Task: estimate the an independent-particle absorption spectrum (r²SCAN+U, shifted to HSE06's gap) result for KFeMo2O8 (P-3m1) (gap: HSE06, wavelength: 589, thickness: 500).
Answer: Abbe number 20.3

Task: estimate the DFT (r2SCAN) result for CeAu2In (Fm-3m).
Answer: formation energy -0.73 eV per atom

Q: What does DFT (r2SCAN) give for triclinic La2Hf5O13 (P1)?
A: The net magnetic moment is 0.00 μB per atom.

Task: estimate the DFT-PBE result for WFe3B2 (P6/mmm).
Answer: volume 9.7 Å³ per atom